Computed values

crystal  symmetry  case  functional  remark  result
Fe2Co3Ge  P-3m1  -  PBEsol+SOC  -  density of states N(E) averaged over approximately E_F ± 0.2 eV 0.911 states/eV per atom; highest spin moment of any atom 2.796 μ_B; maximum absolute m_orb over all atomic sites 0.066 μ_B
Al4N3Sb  Cm  -  GGA-PBEsol  -  density of states N(E) averaged over approximately E_F ± 0.2 eV 0.241 states/eV per atom
L12 TaIr3  Pm-3m  -  BLYP  -  density of states N(E) averaged over approximately E_F ± 0.2 eV 0.406 states/eV per atom; average band velocity magnitude at E_F 5.886 10⁵ m/s
Cu2SnSb  R3m  at the lattice parameters of Au2SnSb  MS1  doubtful: a control may not isolate what it is meant to, or may not be quite as described  density of states N(E) averaged over approximately E_F ± 0.2 eV 0.469 states/eV per atom; average band velocity magnitude at E_F 6.768 10⁵ m/s
titanium aluminide (TiAl)  P2_1/m  -  r²SCAN  -  density of states N(E) averaged over approximately E_F ± 0.2 eV 0.915 states/eV per atom; direction-averaged Drude plasma frequency 3.668 eV; mean ρ_0 × λ over crystal directions 12.65 10⁻¹⁶ Ω m²
Zr2GaP  R-3m  -  WC  -  density of states N(E) averaged over approximately E_F ± 0.2 eV 0.322 states/eV per atom; average band velocity magnitude at E_F 3.522 10⁵ m/s
MgIrZn  Amm2  -  GGA-PBEsol  -  density of states N(E) averaged over approximately E_F ± 0.2 eV 0.252 states/eV per atom; Hill shear modulus 65.60 GPa; Young's modulus (Voigt–Reuss–Hill average) 170.6 GPa; direction-averaged Drude plasma frequency 4.880 eV; mean ρ_0 × λ over crystal directions 15.46 10⁻¹⁶ Ω m²; Poisson's ratio (Voigt–Reuss–Hill average) 0.300
InCuHgSiS4  I-4  -  GGA-PBEsol  -  density of states N(E) averaged over approximately E_F ± 0.2 eV 0.532 states/eV per atom
RuRhPtAl3  Amm2  ε_biax = -1.5% in the (001) plane  HSE12  -  density of states N(E) averaged over approximately E_F ± 0.2 eV 0.134 states/eV per atom; total energy per atom referenced to zero strain 8.316 meV per atom; mean in-plane stress (negative in compression) -6.702 GPa
Hf2Ti2N3  I4/mmm  -  r²SCAN  -  density of states N(E) averaged over approximately E_F ± 0.2 eV 0.549 states/eV per atom
SrIr2Si2  I4/mmm  -  TPSS  -  density of states N(E) averaged over approximately E_F ± 0.2 eV 0.275 states/eV per atom
La2AuZnSi2  P-6m2  -  AM05  -  density of states N(E) averaged over approximately E_F ± 0.2 eV 0.852 states/eV per atom
hexagonal tungsten carbide  -  -  GGA-PBEsol  -  density of states N(E) averaged over approximately E_F ± 0.2 eV 0.147 states/eV per atom
Cr3B4  Immm  -  DFT-LDA  -  density of states N(E) averaged over approximately E_F ± 0.2 eV 0.665 states/eV per atom
GaIn3As4  P2/m  -  GGA-PBEsol  -  density of states N(E) averaged over approximately E_F ± 0.2 eV 0.408 states/eV per atom
CuAgSn2N2O2  Pm  at the lattice parameters of CuAgGe2N2O2  GGA-PBEsol  -  density of states N(E) averaged over approximately E_F ± 0.2 eV 0.089 states/eV per atom